At the r²SCAN level, Fe substituting for Nb in NbNi3 (space group Pmmn) (on 1 of 8 sublattice sites) shows a D(E) averaged from about 0.4 eV below to about 0.4 eV above EF of 0.655 states/eV per atom, a spin polarization near EF of -6.01 %, a total spin moment ms of the cell of 4.368 μB and a largest local spin magnetic moment μ_spin of 3.227 μB.
According to GGA-PBE, the AlIn(101) surface (space group P4/mmm) (12.9 Å slab) has a D(E) averaged from about 0.2 eV below to about 0.2 eV above EF of 0.467 states/eV per atom.
According to r²SCAN, a (0001) slab of Re (rhenium) (space group P6_3/mmc) (11.2 Å slab) has a D(E) averaged from about 0.2 eV below to about 0.2 eV above EF of 0.526 states/eV per atom.
According to PET-OMAD-S (machine-learned potential), In2GaAl2P5 (space group Cm) has a B0 of 74 GPa.
According to optB88-vdW, Si2GeC (space group P-4m2) has a D(E) averaged from about 0.4 eV below to about 0.4 eV above EF of 0.188 states/eV per atom.
According to r²SCAN, the W3MoSi8(010) surface (space group Cmmm) (3.9 Å slab) (remark: doubtful: it includes the strain energy of another functional's geometry) has a surface energy γ of 2.5 J m⁻².
At the Stillinger-Weber (force field) level, Cd2Hg3Se2Te3 (space group Imm2) shows a volume per atom of 31 Å³ per atom.
At the HSE level, InGaPAs (space group P3m1) shows a computed width of the largest electronic gap close to EF of 0.691 eV and a computed energy gap between occupied and unoccupied states of 0.691 eV.
At the GGA-PBEsol level, Ni substituting for Fe in NaFeO2 (sodium ferrite) (space group C2/m) (on 1 of 8 sublattice sites) (remark: doubtful: the run may have ended in a false, metastable or unconverged electronic or spin state) shows an energy of substitution of 1.2 eV.
According to GGA-PBEsol, a thin (001)-oriented layer of Ba2CuO3 (thickness ≈ 13 Å, indices referred to the ordered cell, Sr substituted for the outermost Ba) (remark: doubtful) has a D(E) averaged from about 0.2 eV below to about 0.2 eV above EF of 0.111 states/eV per atom and a spin polarization near EF of 2.66 %.
According to r²SCAN, Co2Ir7Ag2Cu (space group Pm) has a D(E) averaged from about 0.4 eV below to about 0.4 eV above EF of 0.830 states/eV per atom, a spin polarization near EF of -5.76 % and a largest local spin magnetic moment μ_spin of 2.045 μB.
At the r²SCAN level, Ni2GeSi (space group Pmc2_1) shows an E_f of -0.3 eV per atom.
At the GLLB-SC level, Cd substituting for Zn in Li4Zn4As3P (space group P-43m) (1 in 8) shows a computed width of the largest electronic gap close to EF of 1.448 eV and a computed energy gap between occupied and unoccupied states of 1.448 eV.
At the r²SCAN level, the Sc3InN4(100) surface (space group I4/mmm) (4.5 Å slab) shows a valence band maximum below the vacuum level of 4.0 eV.
At the GGA-PBE level, neutral C at an interstitial site in Lu2MnS4 thiospinel (28-atom simulation cell) shows a total spin moment ms of the cell of 18 μB and a largest local spin magnetic moment μ_spin of 4.667 μB.
At the GGA-PBE level, Mg8SiGe3 (space group Pm-3m) shows a volumetric mass density of 2.791 g/cc, a mean nearest-neighbour (NN) spacing of 2.766 Å, a cell parameter a of 6.399 Å, an average distance d_avg from Ge to the 8 nearest atoms of 2.773 Å and an average distance d_avg from Si to the 8 nearest atoms of 2.764 Å.
At the RPBE level, the TiNbGe2(010) surface (space group Cmmm) (7.0 Å slab) shows a D(E) averaged from about 0.2 eV below to about 0.2 eV above EF of 0.745 states/eV per atom.
At the r²SCAN level, the (100) surface of Ti2Ni2In (space group P42/mnm) (13.7 Å film) (remark: doubtful: it includes the strain energy of another functional's geometry) shows a surface energy γ of 2.1 J m⁻².
According to r²SCAN, the monoclinic silver(I) carbonate(001) surface (14.8 Å slab) has a mean nearest-neighbour (NN) spacing of 1.578 Å, a slab thickness d between the centres of the outermost atoms of 13.79 Å and a minimum interatomic distance of 1.277 Å.
According to r²SCAN, a (010) slab of NaCuO2 (sodium cuprate(III)) (space group C2/m) (6.9 Å slab) has a surface energy γ of 2.1 J m⁻².
At the GGA-PBE level, MgZnAl4O8 (space group F-43m) shows a VRH shear modulus G of 99.67 GPa, an isotropic Young's modulus in the Voigt–Reuss–Hill (VRH) scheme of 253.6 GPa, a highest Γ-point phonon frequency of the simulation cell of 737.4 cm⁻¹, a mixing energy relative to ZnAl2O4 and MgAl2O4 in the Fd-3m structure of -1.635 meV per atom, a Poisson's ratio (Hill) of 0.272 and a longitudinal wave velocity of the polycrystalline aggregate of 8.963 km/s.
According to GGA-PBE, the Pt2Mo-type MoNi2(001) surface (15.2 Å slab) has a D(E) averaged from about 0.2 eV below to about 0.2 eV above EF of 0.963 states/eV per atom.
According to DFT-LDA, the ZrSnS4(110) surface (space group Imma) (5.1 Å slab) has an electron affinity of 5.3 eV.
According to GGA-PBEsol, the CoPtAgAl(110) surface (space group F-43m) (6.4 Å slab) has a spin polarization near EF of -55.54 %.
According to GGA-PBEsol, S substituting for N (next to 1 Hf and 5 Ti) in HfTi4N5 (space group C2/m) (on 1 of 15 sublattice sites) has a D(E) averaged from about 0.4 eV below to about 0.4 eV above EF of 0.411 states/eV per atom.
According to GGA-PBE, a neutral N monovacancy (site 3 of 4) in alpha-silicon nitride (space group P31c) (28-atom simulation cell) (remark: doubtful: the moment doesn't fit the electron count, so bands are partly filled on this k-mesh) has a total spin moment ms of the cell of 0.500 μB and a largest local spin magnetic moment μ_spin of 0.091 μB.
According to MACE-MPA-0 (machine-learned potential), the (001) surface of ZrAgGe (space group I4/mmm) (21.5 Å film) has a surface energy γ of 1.4 J m⁻².
At the GGA-PBEsol level, Al substituting for Ge (site 2 of 2) in Ge3SiO8 (space group C2) (1 in 6) shows an energy of substitution of -0.8 eV.
At the GGA-PBEsol level, Cl substituting for N in rock salt thorium mononitride (on 1 of 16 sublattice sites) (remark: doubtful) shows an energy of substitution of 1.4 eV.
At the r²SCAN level, a (11-20) film of ZrWC2 (about 9 Å thick (on the ordered crystal's own axes), with Mo for the outermost W) shows a work function of 3.7 eV.
At the GGA-PBEsol level, the (010) surface of Ta2O5 (space group Pmmn) (19.7 Å film) shows an electron affinity of 4.6 eV. Experimentally, Ta2O5 (phase not stated) has an electron affinity of 3.3 eV.
According to r2SCAN+rVV10, the (100) surface of TiNbO4 (space group I-4m2) (7.8 Å film) (remark: doubtful: it includes the strain energy of another functional's geometry) has a surface energy γ of 1.0 J m⁻².